Computed values

BaSeF (Cmce) by r²SCAN+rVV10 -> density 5.17 g/cm3, formation energy with respect to competing phases 26 meV/atom, E_coh 4.84 eV per atom
Cd2Ge2AsP3 (C2) by r²SCAN+rVV10 -> density 4.89 g/cm3, formation energy with respect to competing phases 3 meV/atom, E_coh 3.21 eV per atom
cobalt gold selenide (CoAuSe4) (P2/m) by r2SCAN meta-GGA -> density 7.43 g/cm3, formation energy with respect to competing phases 88 meV/atom, E_coh 3.17 eV per atom, N(EF) 0.07 per eV per atom
bismuth oxide (Bi3O5) (C2/m) by r²SCAN+rVV10 -> density 9.25 g/cm3, formation energy with respect to competing phases 71 meV/atom, E_coh 3.92 eV per atom, N(EF) 0.09 per eV per atom
Cu3Al (Pmmn) by r2SCAN meta-GGA -> density 7.52 g/cm3, formation energy with respect to competing phases -2 meV/atom, E_coh 4.02 eV per atom, N(EF) 0.32 per eV per atom
Ba3CaP2Cl2 (Cm) by r²SCAN+rVV10 -> density 3.75 g/cm3, formation energy with respect to competing phases 31 meV/atom, E_coh 4.29 eV per atom
Ga2GeTe (I-42d) by DFT (PBEsol) -> density 5.37 g/cm3, formation energy with respect to competing phases -1 meV/atom
lithium lanthanum iron oxide (LiLa2FeO6) (R-3) by r²SCAN+U -> density 6.43 g/cm3, formation energy with respect to competing phases -28 meV/atom